Computed values

learned potential, on a structure that it relaxed and DFT didn't gives the (100) surface of ZnO [P42/mnm] an adsorption energy of OH by a learned potential, which relaxed the structure of 2.30 eV.